First-principles data

Formula  Space group  System  Theory  Result  experiment
C16Co3CrNO14  P21/m  at 4 GPa  DFT-HSE06  calculated smallest direct gap 2.938 eV  -
orthorhombic MnTe2  #64  -  rev-vdW-DF2  energy of formation -0.18 eV per atom  MnTe2 (Pa-3): formation enthalpy = -125.6 kJ/mol, or -0.4339 eV/atom
triclinic C4H4GaI3N2  #2  -  r2SCAN+D3(BJ)  longest distance from N to its first shell of neighbours 1.338 Å  -
Cr2Mn3Al  P4/mmm  +1.5% biaxial strain in the (100) plane, other dimensions held  DFT-PBEsol  density of states within about 0.2 eV of the Fermi level 0.718 states/eV per atom; energy relative to the unstrained cell 8.539 meV/atom; mean in-plane stress, positive in tension 8.235 GPa  -